Sc3AlInN5 [Cm] by DFT (r2SCAN) (remark: doubtful: it includes the strain energy of another functional's geometry) -> ΔH_mix relative to Sc₃In₂N₅ (C2/m) and Sc₃Al₂N₅ (C2/m) 26.97 meV/atom